Calculated properties

formula; space group; functional; result
CoCu2Rb3Cl9; P-3m1, trigonal; r²SCAN+U; "magnetic moment on the copper atom -0.53 Bohr magnetons; magnetic moment on the cobalt atom 2.59 Bohr magnetons"
Fe17Gd2C3; R-3m, rhombohedral; r2SCAN meta-GGA; "magnetic moment on the gadolinium atom -7.07 Bohr magnetons; magnetic moment on the carbon atom -0.14 Bohr magnetons"